{"compound": "CaSb", "space_group": "R3m", "method": "HISS", "calculated band gap [eV]": 0.23}
{"compound": "AlAu2Sr2", "space_group": "Fdd2", "system": "(100)-oriented surface, d_slab = 5.4 Å", "method": "LDA", "calculated band gap [eV]": 0.00}
{"compound": "Fe2PdAl2B2", "space_group": "Cmmm", "method": "HISS", "calculated band gap [eV]": 0.00}
{"compound": "monoclinic sodium nickel dioxide", "system": "(100)-oriented surface, d_slab = 7.5 Å", "method": "r²SCAN", "calculated band gap [eV]": 0.23}
{"compound": "RbHS (rubidium bisulfide)", "space_group": "P2_1/m", "system": "(010)-oriented surface, d_slab = 5.0 Å", "method": "HSE12s", "calculated band gap [eV]": 3.99}
{"compound": "HfTaGe", "space_group": "P4/nmm", "system": "(001) surface, 14.8 Å film", "method": "optB88-vdW", "calculated band gap [eV]": 0.00}
{"compound": "Ag4Al3", "space_group": "Immm", "system": "(100) surface, 6.1 Å film", "method": "HSE06", "calculated band gap [eV]": 0.00}
{"compound": "orthorhombic CsO4I", "space_group": "Pnma", "method": "HSE06", "calculated band gap [eV]": 4.82}